{"compound": "Eu3O4Br", "space_group": "Cmcm", "measured": "Eu3O4Br (phase not stated): density 6.799 g/cm³ (orthorhombic)", "method": "PBE", "calculated density [g cm⁻³]": 7.20, "energy relative to competing phases [meV/atom]": 44, "E_coh per atom [eV/atom]": 5.14, "DOS(EF) [per eV per atom]": 2.01}
{"compound": "scheelite-type rubidium metaperiodate", "measured": "density 3.918 g/cm³ (tetragonal H0_4)", "method": "rev-vdW-DF2", "calculated density [g cm⁻³]": 4.02}
{"compound": "tetragonal NdRhAl4Si2", "space_group": "P4/mmm, no. 123", "method": "PBE", "calculated density [g cm⁻³]": 4.72, "energy relative to competing phases [meV/atom]": -3, "DOS(EF) [per eV per atom]": 0.24}
{"compound": "orthorhombic BaBiO2Cl", "space_group": "Cmcm, no. 63", "method": "r2SCAN+rVV10", "calculated density [g cm⁻³]": 6.39, "energy relative to competing phases [meV/atom]": -62, "E_coh per atom [eV/atom]": 4.66}
{"compound": "monoclinic LiBO2 (lithium metaborate)", "space_group": "P2/c, no. 13", "measured": "LiBO2 (phase not stated): density 2.18 g/cm³ (298 K, monoclinic)", "method": "r2SCAN+rVV10", "calculated density [g cm⁻³]": 2.21, "energy relative to competing phases [meV/atom]": 68, "E_coh per atom [eV/atom]": 5.94}
{"compound": "orthorhombic LaPdZn", "space_group": "Pnma, no. 62", "method": "r²SCAN", "calculated density [g cm⁻³]": 7.99, "energy relative to competing phases [meV/atom]": -28, "E_coh per atom [eV/atom]": 3.89, "DOS(EF) [per eV per atom]": 0.75}
{"compound": "Tl3SbO3", "space_group": "P31m", "method": "rev-vdW-DF2", "calculated density [g cm⁻³]": 7.24, "energy relative to competing phases [meV/atom]": 114}
{"compound": "hexagonal LaMn3Ni3", "space_group": "P63/mmc, no. 194", "method": "r²SCAN", "calculated density [g cm⁻³]": 7.34, "energy relative to competing phases [meV/atom]": 88, "E_coh per atom [eV/atom]": 4.11, "DOS(EF) [per eV per atom]": 0.57}
{"compound": "orthorhombic VCrBC", "space_group": "Cmcm, no. 63", "method": "r²SCAN", "calculated density [g cm⁻³]": 6.05, "energy relative to competing phases [meV/atom]": -14, "E_coh per atom [eV/atom]": 6.02, "DOS(EF) [per eV per atom]": 0.47}
{"compound": "cubic Cu3Ge (tricopper germanide)", "space_group": "Fm-3m, no. 225", "method": "r²SCAN", "calculated density [g cm⁻³]": 8.78, "energy relative to competing phases [meV/atom]": 66, "E_coh per atom [eV/atom]": 3.82, "DOS(EF) [per eV per atom]": 0.22}
{"compound": "orthorhombic TaOs", "space_group": "Pnma, no. 62", "method": "PBE", "calculated density [g cm⁻³]": 18.70, "energy relative to competing phases [meV/atom]": 83, "E_coh per atom [eV/atom]": 8.46, "DOS(EF) [per eV per atom]": 0.79}
{"compound": "Na2Ca3Sb4", "space_group": "P21/c", "method": "r2SCAN+rVV10", "calculated density [g cm⁻³]": 4.00, "energy relative to competing phases [meV/atom]": 23, "E_coh per atom [eV/atom]": 3.12}
{"compound": "trigonal Zr2AlB3", "space_group": "P-3m1, no. 164", "method": "r²SCAN", "calculated density [g cm⁻³]": 5.26, "energy relative to competing phases [meV/atom]": 132, "E_coh per atom [eV/atom]": 6.41, "DOS(EF) [per eV per atom]": 0.37}
{"compound": "tetragonal Li5MnN4", "space_group": "P-42m, no. 111", "method": "r²SCAN", "calculated density [g cm⁻³]": 2.59, "energy relative to competing phases [meV/atom]": 258, "E_coh per atom [eV/atom]": 3.38}
{"compound": "cubic Cs2CaMgF6", "space_group": "Fm-3m, no. 225", "method": "r2SCAN+rVV10", "calculated density [g cm⁻³]": 4.61, "energy relative to competing phases [meV/atom]": 4, "E_coh per atom [eV/atom]": 4.76}
{"compound": "orthorhombic CsCaBi", "space_group": "Cmcm, no. 63", "method": "r2SCAN+rVV10", "calculated density [g cm⁻³]": 4.89, "energy relative to competing phases [meV/atom]": 49, "E_coh per atom [eV/atom]": 2.72}
{"compound": "monoclinic BaCaCl4", "space_group": "P21/m, no. 11", "method": "r2SCAN+rVV10", "calculated density [g cm⁻³]": 3.36, "energy relative to competing phases [meV/atom]": 29, "E_coh per atom [eV/atom]": 4.50}
{"compound": "Ti2RuPd", "space_group": "Fm-3m", "method": "PBE", "calculated density [g cm⁻³]": 8.24, "energy relative to competing phases [meV/atom]": 89, "E_coh per atom [eV/atom]": 5.82, "DOS(EF) [per eV per atom]": 1.18}
{"compound": "Cu2MnAl Heusler alloy", "space_group": "Fm-3m, no. 225", "measured": "density 6.55 g/cm³ (bcc, 298 K)", "method": "PBE", "calculated density [g cm⁻³]": 6.65, "energy relative to competing phases [meV/atom]": 67, "E_coh per atom [eV/atom]": 3.71, "DOS(EF) [per eV per atom]": 0.33}
{"compound": "rhombohedral LiPbBr3", "space_group": "R3c, no. 161", "method": "r²SCAN", "calculated density [g cm⁻³]": 5.07, "energy relative to competing phases [meV/atom]": 19, "E_coh per atom [eV/atom]": 3.00}
{"compound": "tetragonal Mg2AgAlGe2", "space_group": "P-4m2, no. 115", "method": "PBE", "calculated density [g cm⁻³]": 4.69, "energy relative to competing phases [meV/atom]": 73, "E_coh per atom [eV/atom]": 2.83, "DOS(EF) [per eV per atom]": 0.30}
{"compound": "cubic dirubidium telluride", "measured": "Rb2Te (phase not stated): density 3.62 g/cm³ (pycnometric)", "method": "PBE", "calculated density [g cm⁻³]": 3.11, "E_coh per atom [eV/atom]": 2.33}
{"compound": "K2NaAlH5", "space_group": "Pmm2", "method": "r²SCAN", "calculated density [g cm⁻³]": 1.66, "energy relative to competing phases [meV/atom]": 31, "E_coh per atom [eV/atom]": 2.29}
{"compound": "cubic Ag3CaMn4O12", "space_group": "Im-3, no. 204", "method": "PBE", "calculated density [g cm⁻³]": 6.27, "energy relative to competing phases [meV/atom]": 121, "E_coh per atom [eV/atom]": 4.42, "DOS(EF) [per eV per atom]": 0.16}
{"compound": "hexagonal CsZnSb", "space_group": "P-6m2, no. 187", "method": "r2SCAN+rVV10", "calculated density [g cm⁻³]": 4.98, "energy relative to competing phases [meV/atom]": -82, "E_coh per atom [eV/atom]": 2.26}
{"compound": "LaEr3S6", "space_group": "P21/m", "method": "r²SCAN", "calculated density [g cm⁻³]": 5.90, "energy relative to competing phases [meV/atom]": -10}
{"compound": "tetragonal EuIr2Si2", "space_group": "I4/mmm, no. 139", "method": "PBE", "calculated density [g cm⁻³]": 11.41, "energy relative to competing phases [meV/atom]": -119, "E_coh per atom [eV/atom]": 6.12, "DOS(EF) [per eV per atom]": 0.59}
{"compound": "orthorhombic Sr2CdAs2", "space_group": "Cmc21, no. 36", "method": "r2SCAN+rVV10", "calculated density [g cm⁻³]": 5.10, "energy relative to competing phases [meV/atom]": -72, "E_coh per atom [eV/atom]": 3.42}
{"compound": "marcasite-type osmium diphosphide", "space_group": "Pnnm, no. 58", "measured": "density 9.541 g/cm³ (x-ray)", "method": "r²SCAN", "calculated density [g cm⁻³]": 9.44, "energy relative to competing phases [meV/atom]": -129, "E_coh per atom [eV/atom]": 5.57}
{"compound": "rock-salt ZrSe", "method": "r2SCAN+rVV10", "calculated density [g cm⁻³]": 6.96, "E_coh per atom [eV/atom]": 5.54, "DOS(EF) [per eV per atom]": 0.755}
{"compound": "monoclinic LiMnO2 (lithium manganese dioxide)", "space_group": "P21/c, no. 14", "measured": "LiMnO2 (orthorhombic, Pmmn): density 4.2 g/cm³", "method": "PBEsol", "calculated density [g cm⁻³]": 4.50}
{"compound": "monoclinic FeMo(SO4)3", "space_group": "Pc, no. 7", "method": "r²SCAN", "calculated density [g cm⁻³]": 3.37, "energy relative to competing phases [meV/atom]": 18, "E_coh per atom [eV/atom]": 4.65}